crystal	symmetry	case	functional	remark	result
Ca₃Mg₂In₂	-	slab model of the (001) surface, film thickness ~10 Å, plane indexed on the ordered lattice, Sr replacing the outermost Ca atoms	vdW-DF2	-	work function Φ 2.80 eV
YPt2Ga	P63/mmc	-	BLYP	doubtful: it includes the strain energy of another functional's geometry	E_f -1.05 eV atom⁻¹